Relaxed structures from a DFT study of the reaction N2H4 → NHNH2* + H* (dissociative adsorption) on bare Ag(111)

They can include metastable forms and reference structures, such as a clean host or a free molecule. Learned potentials proposed many of the starting structures, and made any amorphous part.

A slab (Ag64H4N2), relaxed in r2SCAN+rVV10 with the first 32 atoms held:
70
Lattice="11.5303 0 0 -5.7651 9.9855 0 0 0 25" pbc="T T F"
Ag 0 1.664 6
Ag 2.883 1.664 6
Ag 5.765 1.664 6
Ag 8.648 1.664 6
Ag -1.441 4.161 6
Ag 1.441 4.161 6
Ag 4.324 4.161 6
Ag 7.206 4.161 6
Ag -2.883 6.657 6
Ag 0 6.657 6
Ag 2.883 6.657 6
Ag 5.765 6.657 6
Ag -4.324 9.153 6
Ag -1.441 9.153 6
Ag 1.441 9.153 6
Ag 4.324 9.153 6
Ag 1.441 0.832 8.354
Ag 4.324 0.832 8.354
Ag 7.206 0.832 8.354
Ag 10.089 0.832 8.354
Ag 0 3.329 8.354
Ag 2.883 3.329 8.354
Ag 5.765 3.329 8.354
Ag 8.648 3.329 8.354
Ag -1.441 5.825 8.354
Ag 1.441 5.825 8.354
Ag 4.324 5.825 8.354
Ag 7.206 5.825 8.354
Ag -2.883 8.321 8.354
Ag 0 8.321 8.354
Ag 2.883 8.321 8.354
Ag 5.765 8.321 8.354
Ag 2.876 0.003 10.696
Ag 5.755 0.004 10.688
Ag 8.64 0.004 10.689
Ag 11.526 0.004 10.685
Ag 1.436 2.498 10.687
Ag 4.315 2.498 10.687
Ag 7.199 2.501 10.697
Ag 10.081 2.499 10.695
Ag -0.007 4.997 10.69
Ag 2.875 5.008 10.711
Ag 5.758 4.997 10.688
Ag 8.639 4.998 10.696
Ag -4.328 7.495 10.686
Ag -1.45 7.496 10.689
Ag 1.444 7.487 10.713
Ag 4.304 7.485 10.716
Ag -0.007 1.667 13.042
Ag 2.875 1.668 13.04
Ag 5.756 1.668 13.043
Ag 8.639 1.669 13.045
Ag 1.421 4.148 13.023
Ag 4.329 4.149 13.025
Ag -1.453 4.164 13.043
Ag 7.199 4.164 13.046
Ag -2.89 6.663 13.046
Ag -0.031 6.659 13.025
Ag 5.781 6.658 13.021
Ag -4.331 9.158 13.041
Ag -1.45 9.158 13.043
Ag 1.425 9.177 13.025
Ag 4.325 9.178 13.02
Ag 2.866 6.656 13.098
N 2.883 6.669 15.463
H 2.854 5.719 15.826
H 4.832 6.897 15.762
H 2.037 7.108 15.817
H 4.015 8.271 15.772
N 3.993 7.325 16.157

A slab (Ag64H4N2), relaxed in r2SCAN+rVV10 with the first 32 atoms held:
70
Lattice="11.5303 0 0 -5.7651 9.9855 0 0 0 25" pbc="T T F"
Ag 0 1.664 6
Ag 2.883 1.664 6
Ag 5.765 1.664 6
Ag 8.648 1.664 6
Ag -1.441 4.161 6
Ag 1.441 4.161 6
Ag 4.324 4.161 6
Ag 7.206 4.161 6
Ag -2.883 6.657 6
Ag 0 6.657 6
Ag 2.883 6.657 6
Ag 5.765 6.657 6
Ag -4.324 9.153 6
Ag -1.441 9.153 6
Ag 1.441 9.153 6
Ag 4.324 9.153 6
Ag 1.441 0.832 8.354
Ag 4.324 0.832 8.354
Ag 7.206 0.832 8.354
Ag 10.089 0.832 8.354
Ag 0 3.329 8.354
Ag 2.883 3.329 8.354
Ag 5.765 3.329 8.354
Ag 8.648 3.329 8.354
Ag -1.441 5.825 8.354
Ag 1.441 5.825 8.354
Ag 4.324 5.825 8.354
Ag 7.206 5.825 8.354
Ag -2.883 8.321 8.354
Ag 0 8.321 8.354
Ag 2.883 8.321 8.354
Ag 5.765 8.321 8.354
Ag -0.002 0.007 10.686
Ag 2.875 0.003 10.7
Ag 5.754 0.004 10.689
Ag 8.639 0.005 10.688
Ag 1.435 2.498 10.691
Ag 4.315 2.498 10.691
Ag 7.199 2.499 10.698
Ag 10.081 2.5 10.7
Ag -0.008 4.996 10.692
Ag 2.875 5.008 10.716
Ag 5.758 4.997 10.696
Ag 8.641 4.997 10.698
Ag -1.45 7.495 10.689
Ag 1.444 7.487 10.713
Ag 4.308 7.486 10.716
Ag 7.201 7.495 10.692
Ag -0.006 1.669 13.049
Ag 2.874 1.666 13.046
Ag 5.755 1.667 13.048
Ag 1.421 4.15 13.029
Ag 4.326 4.148 13.03
Ag -1.452 4.163 13.05
Ag 7.203 4.161 13.044
Ag -2.889 6.662 13.047
Ag -0.03 6.659 13.029
Ag 5.779 6.658 13.033
Ag -4.334 9.157 13.048
Ag -1.451 9.157 13.049
Ag 1.423 9.177 13.025
Ag 4.324 9.184 13.016
Ag 8.638 1.669 13.052
Ag 2.875 6.659 13.093
H 4.53 7.857 15.438
N 2.868 6.766 15.486
H 2.091 7.38 15.727
H 2.654 5.836 15.826
N 4.11 7.179 16.071
H 3.947 7.646 16.958

A slab (Ag64H4N2), relaxed in r2SCAN+rVV10 with the first 32 atoms held:
70
Lattice="11.5303 0 0 -5.7651 9.9855 0 0 0 25" pbc="T T F"
Ag 0 1.664 6
Ag 2.883 1.664 6
Ag 5.765 1.664 6
Ag 8.648 1.664 6
Ag -1.441 4.161 6
Ag 1.441 4.161 6
Ag 4.324 4.161 6
Ag 7.206 4.161 6
Ag -2.883 6.657 6
Ag 0 6.657 6
Ag 2.883 6.657 6
Ag 5.765 6.657 6
Ag -4.324 9.153 6
Ag -1.441 9.153 6
Ag 1.441 9.153 6
Ag 4.324 9.153 6
Ag 1.441 0.832 8.354
Ag 4.324 0.832 8.354
Ag 7.206 0.832 8.354
Ag 10.089 0.832 8.354
Ag 0 3.328 8.354
Ag 2.883 3.328 8.354
Ag 5.765 3.328 8.354
Ag 8.648 3.328 8.354
Ag -1.441 5.825 8.354
Ag 1.441 5.825 8.354
Ag 4.324 5.825 8.354
Ag 7.206 5.825 8.354
Ag -2.883 8.321 8.354
Ag 0 8.321 8.354
Ag 2.883 8.321 8.354
Ag 5.765 8.321 8.354
Ag 2.874 0.001 10.689
Ag 5.757 0.004 10.698
Ag 8.64 0.004 10.696
Ag 11.524 0.002 10.69
Ag 1.434 2.512 10.714
Ag 4.317 2.5 10.691
Ag 7.198 2.501 10.697
Ag 10.081 2.5 10.694
Ag 0.001 4.991 10.716
Ag 2.866 4.991 10.711
Ag 5.76 4.999 10.688
Ag 8.638 4.999 10.69
Ag -1.453 7.495 10.686
Ag 1.434 7.494 10.688
Ag 4.32 7.493 10.689
Ag 7.199 7.493 10.699
Ag -0.019 1.652 13.028
Ag 2.887 1.652 13.026
Ag 5.758 1.667 13.048
Ag 8.634 1.666 13.043
Ag -1.472 4.164 13.031
Ag 4.336 4.163 13.026
Ag 7.196 4.167 13.046
Ag -2.891 6.662 13.047
Ag -0.019 6.685 13.021
Ag 2.881 6.68 13.022
Ag 5.757 6.661 13.045
Ag -4.332 9.156 13.044
Ag -1.452 9.158 13.048
Ag 1.431 9.16 13.047
Ag 4.316 9.157 13.045
Ag 1.431 4.162 13.088
N 1.478 4.234 15.479
H -0.2 5.301 15.472
H 2.248 4.856 15.715
H 1.712 3.302 15.803
N 0.238 4.618 16.087
H 0.407 5.073 16.98

A slab (Ag64H4N2), relaxed in r2SCAN+rVV10 with the first 32 atoms held:
70
Lattice="11.5303 0 0 -5.7651 9.9855 0 0 0 25" pbc="T T F"
Ag 0 1.664 6
Ag 2.883 1.664 6
Ag 5.765 1.664 6
Ag 8.648 1.664 6
Ag -1.441 4.161 6
Ag 1.441 4.161 6
Ag 4.324 4.161 6
Ag 7.206 4.161 6
Ag -2.883 6.657 6
Ag 0 6.657 6
Ag 2.883 6.657 6
Ag 5.765 6.657 6
Ag -4.324 9.153 6
Ag -1.441 9.153 6
Ag 1.441 9.153 6
Ag 4.324 9.153 6
Ag 1.441 0.832 8.354
Ag 4.324 0.832 8.354
Ag 7.206 0.832 8.354
Ag 10.089 0.832 8.354
Ag 0 3.329 8.354
Ag 2.883 3.329 8.354
Ag 5.765 3.329 8.354
Ag 8.648 3.329 8.354
Ag -1.441 5.825 8.354
Ag 1.441 5.825 8.354
Ag 4.324 5.825 8.354
Ag 7.206 5.825 8.354
Ag -2.883 8.321 8.354
Ag 0 8.321 8.354
Ag 2.883 8.321 8.354
Ag 5.765 8.321 8.354
Ag -0.005 0.013 10.698
Ag 2.878 0.027 10.711
Ag -1.44 2.492 10.699
Ag 1.43 2.496 10.729
Ag 4.306 2.492 10.696
Ag 7.199 2.505 10.676
Ag 0.019 4.994 10.735
Ag 2.864 4.998 10.718
Ag 5.767 4.994 10.674
Ag 8.641 4.997 10.678
Ag -4.325 7.492 10.672
Ag -1.433 7.485 10.696
Ag 1.435 7.49 10.669
Ag 4.308 7.483 10.694
Ag 0.005 9.974 10.709
Ag 2.863 9.975 10.709
Ag 5.778 1.662 13.022
Ag 8.597 1.659 13.027
Ag -1.481 4.178 13.013
Ag 4.371 4.192 12.995
Ag 7.206 4.163 13.038
Ag -2.889 6.654 13.029
Ag 5.766 6.657 13.025
Ag -4.33 9.119 13.007
Ag -1.461 9.148 13.031
Ag 4.315 9.13 13.024
Ag -0.11 1.615 13.054
Ag 2.939 1.629 13.088
Ag 1.427 4.203 13.089
Ag -0.022 6.668 13.095
Ag 2.891 6.667 13.087
Ag 1.426 9.157 13.108
H 1.439 7.483 14.062
N 1.931 2.77 14.743
N 0.739 2.077 15.19
H 2.469 3.085 15.549
H 0.977 1.259 15.747
H 0.155 2.686 15.759

A slab (Ag64H4N2), relaxed in r2SCAN+rVV10 with the first 32 atoms held:
70
Lattice="11.5303 0 0 -5.7651 9.9855 0 0 0 25" pbc="T T F"
Ag 0 1.664 6
Ag 2.883 1.664 6
Ag 5.765 1.664 6
Ag 8.648 1.664 6
Ag -1.441 4.161 6
Ag 1.441 4.161 6
Ag 4.324 4.161 6
Ag 7.206 4.161 6
Ag -2.883 6.657 6
Ag 0 6.657 6
Ag 2.883 6.657 6
Ag 5.765 6.657 6
Ag -4.324 9.153 6
Ag -1.441 9.153 6
Ag 1.441 9.153 6
Ag 4.324 9.153 6
Ag 1.441 0.832 8.354
Ag 4.324 0.832 8.354
Ag 7.206 0.832 8.354
Ag 10.089 0.832 8.354
Ag 0 3.329 8.354
Ag 2.883 3.329 8.354
Ag 5.765 3.329 8.354
Ag 8.648 3.329 8.354
Ag -1.441 5.825 8.354
Ag 1.441 5.825 8.354
Ag 4.324 5.825 8.354
Ag 7.206 5.825 8.354
Ag -2.883 8.321 8.354
Ag 0 8.321 8.354
Ag 2.883 8.321 8.354
Ag 5.765 8.321 8.354
Ag 2.874 0.002 10.675
Ag -1.443 2.5 10.68
Ag 1.44 2.499 10.674
Ag 4.317 2.497 10.676
Ag 7.201 2.503 10.688
Ag -0.005 5.008 10.703
Ag 2.88 5.018 10.718
Ag 5.759 5.011 10.708
Ag 8.643 4.996 10.69
Ag -1.423 7.483 10.708
Ag 4.296 7.481 10.701
Ag 7.189 7.494 10.693
Ag 0.008 9.981 10.706
Ag 2.88 9.974 10.723
Ag 5.753 9.981 10.694
Ag 1.449 7.493 10.757
Ag -0.005 1.67 13.03
Ag 2.876 1.665 13.042
Ag 5.748 1.703 13.03
Ag 8.659 1.702 13.024
Ag 1.438 4.114 13.002
Ag 4.33 4.126 13.034
Ag -1.458 4.151 13.032
Ag 7.201 4.174 13.039
Ag -2.915 6.662 13.024
Ag -4.306 9.175 13.037
Ag -1.475 9.179 13.017
Ag -0.094 6.639 13.081
Ag 5.783 6.66 13.091
Ag 4.348 9.184 13.068
Ag 1.419 9.27 13.064
Ag 2.94 6.601 13.163
H 4.435 7.579 14.06
N 1.337 6.901 14.754
N 1.444 8.279 15.183
H 1.334 6.286 15.565
H 2.311 8.434 15.695
H 0.666 8.538 15.786

A slab (Ag64H4N2), relaxed in r2SCAN+rVV10 with the first 32 atoms held:
70
Lattice="11.5303 0 0 -5.7651 9.9855 0 0 0 25" pbc="T T F"
Ag 0 1.664 6
Ag 2.883 1.664 6
Ag 5.765 1.664 6
Ag 8.648 1.664 6
Ag -1.441 4.161 6
Ag 1.441 4.161 6
Ag 4.324 4.161 6
Ag 7.206 4.161 6
Ag -2.883 6.657 6
Ag 0 6.657 6
Ag 2.883 6.657 6
Ag 5.765 6.657 6
Ag -4.324 9.153 6
Ag -1.441 9.153 6
Ag 1.441 9.153 6
Ag 4.324 9.153 6
Ag 1.441 0.832 8.354
Ag 4.324 0.832 8.354
Ag 7.206 0.832 8.354
Ag 10.089 0.832 8.354
Ag 0 3.329 8.354
Ag 2.883 3.329 8.354
Ag 5.765 3.329 8.354
Ag 8.648 3.329 8.354
Ag -1.441 5.825 8.354
Ag 1.441 5.825 8.354
Ag 4.324 5.825 8.354
Ag 7.206 5.825 8.354
Ag -2.883 8.321 8.354
Ag 0 8.321 8.354
Ag 2.883 8.321 8.354
Ag 5.765 8.321 8.354
Ag 2.879 0.029 10.72
Ag 1.441 2.502 10.712
Ag 4.305 2.491 10.698
Ag 7.2 2.502 10.684
Ag 10.079 2.504 10.675
Ag 0.019 4.992 10.743
Ag 2.86 4.997 10.721
Ag 5.767 4.996 10.669
Ag 8.643 4.999 10.683
Ag -4.322 7.494 10.679
Ag -1.432 7.485 10.698
Ag 1.435 7.487 10.67
Ag 4.304 7.484 10.705
Ag 0.004 9.974 10.709
Ag 2.864 9.976 10.709
Ag 5.762 9.982 10.677
Ag -0.077 1.635 12.98
Ag 5.775 1.661 13.021
Ag 8.62 1.66 13.037
Ag -1.476 4.161 13.029
Ag 4.375 4.197 12.978
Ag 7.207 4.163 13.036
Ag -2.887 6.655 13.027
Ag 5.769 6.662 13.026
Ag -4.342 9.138 13.026
Ag -1.462 9.148 13.033
Ag 4.329 9.151 13.041
Ag 2.906 1.617 13.112
Ag 1.397 4.163 13.123
Ag -0.02 6.662 13.097
Ag 2.886 6.657 13.09
Ag 1.432 9.157 13.102
H 1.443 7.485 14.053
N 2.183 2.893 14.798
H 2.921 3.372 15.307
H 0.858 1.523 15.424
N 1.323 2.342 15.807
H 0.598 3.011 16.058

A slab (Ag64H4N2), relaxed in r2SCAN+rVV10 with the first 32 atoms held:
70
Lattice="11.5303 0 0 -5.7651 9.9855 0 0 0 25" pbc="T T F"
Ag 0 1.664 6
Ag 2.883 1.664 6
Ag 5.765 1.664 6
Ag 8.648 1.664 6
Ag -1.441 4.161 6
Ag 1.441 4.161 6
Ag 4.324 4.161 6
Ag 7.206 4.161 6
Ag -2.883 6.657 6
Ag 0 6.657 6
Ag 2.883 6.657 6
Ag 5.765 6.657 6
Ag -4.324 9.153 6
Ag -1.441 9.153 6
Ag 1.441 9.153 6
Ag 4.324 9.153 6
Ag 1.441 0.832 8.354
Ag 4.324 0.832 8.354
Ag 7.206 0.832 8.354
Ag 10.089 0.832 8.354
Ag 0 3.328 8.354
Ag 2.883 3.328 8.354
Ag 5.765 3.328 8.354
Ag 8.648 3.328 8.354
Ag -1.441 5.825 8.354
Ag 1.441 5.825 8.354
Ag 4.324 5.825 8.354
Ag 7.206 5.825 8.354
Ag -2.883 8.321 8.354
Ag 0 8.321 8.354
Ag 2.883 8.321 8.354
Ag 5.765 8.321 8.354
Ag 2.881 0.007 10.673
Ag -1.443 2.498 10.689
Ag 1.444 2.494 10.678
Ag 4.316 2.523 10.704
Ag 7.195 2.497 10.685
Ag -0.005 4.993 10.686
Ag 2.877 5.018 10.718
Ag 5.763 4.991 10.675
Ag 8.642 4.998 10.694
Ag -1.446 7.501 10.679
Ag 1.46 7.486 10.734
Ag 4.306 7.498 10.727
Ag 7.183 7.482 10.708
Ag 0.013 9.974 10.709
Ag 2.875 9.977 10.724
Ag 5.751 9.98 10.704
Ag 0.012 1.693 13.031
Ag 2.88 1.668 13.035
Ag 5.744 1.687 13.028
Ag 8.638 1.697 13.014
Ag 1.402 4.129 13.022
Ag -1.457 4.158 13.05
Ag 7.219 4.152 13.031
Ag -0.06 6.629 12.997
Ag -2.89 6.656 13.04
Ag -4.295 9.157 13.028
Ag -1.478 9.156 13.034
Ag 4.326 4.134 13.091
Ag 5.8 6.648 13.064
Ag 1.345 9.211 13.08
Ag 4.412 9.221 13.05
Ag 2.831 6.568 13.159
H 4.431 5.778 14.032
N 2.315 8.117 14.743
N 3.565 8.713 15.16
H 1.789 7.811 15.559
H 4.135 8.042 15.672
H 3.406 9.521 15.759
